Simulation summary

orthorhombic NbKS3 [#38] was studied in HSE06, where its calculated smallest direct gap equals 1.649 eV.